Computed values

Crystal, Symmetry, Case, Theory, Remark, Result
tetragonal Ag2CuZn, P4mm, -, GGA-PBEsol, -, E_form -0.02 eV/atom
orthorhombic MoS3, Imma, -1% (001) biaxial strain, GFN1-xTB (tight binding), without LO-TO splitting, maximum zone-center phonon frequency (no LO-TO splitting) 424 cm-1
BeInAlSe4, I-4, -, r²SCAN, -, "lowest optical phonon frequency at Γ (imaginary shown as negative) 82.14 cm-1; average lattice thermal conductivity at 300 K 8.282 W/m-K; basal-plane (⊥ c) lattice thermal conductivity at T = 300 K 8.136 W/m-K; lattice thermal conductivity κL along c at 300 K 8.574 W/m-K; κl,avg (300 K, no isotope scattering) 8.510 W/m-K"
orthorhombic ordered BeTe0.75Se0.25, Amm2, -, r²SCAN, -, mean atomic volume 22.3 Å^3/atom